## clean (110) surface of RuAl, surface Ru atom (bonded to 6 Al and 4 Ru, and to B and Cl of the adsorbate; 0.1 Å above the adsorbate-free surface's top heavy atom; one of 2 alike) beside reacted BCl3 (split into BCl2 (on Ru) and Cl (on Al and Ru)), coverage = 1.00/nm2
r2SCAN ΔSCF on r2SCAN+rVV10 geometries results
remark: its lab check passed, but had no case like this; its calibration, in a metal, may not carry over; other products may be lower
E_B(Ru 3d5/2) (E_F = 0, calibrated to one experimental line): 278.93 eV

## Ru(0001) with one hcp-bound O atom per four top-layer Ru atoms (2×2 periodicity), surface Ru atom (bonded to 9 Ru, and to O of the adsorbate; 1.2 Å below the adsorbate-free surface's top heavy atom) beside intact adsorbed tBuCOOH, coverage = 0.99/nm2
PBEsol ΔSCF on r2SCAN+rVV10 geometries results
remark: its lab check passed, but had no case like this
E_B(Ru 3d5/2) (E_F = 0, calibrated to one experimental line): 279.81 eV
ΔE_B(Ru 3d5/2) relative to the substrate line: -0.19 eV